DFT results

1. ZrGaAl2 (space group Fmmm): MS-PBEl mean atomic volume 17.6 Å³/atom
2. Pb5Sn3Ir4 (space group P-43m, #215): revTPSS mean atomic volume 22.8 Å³/atom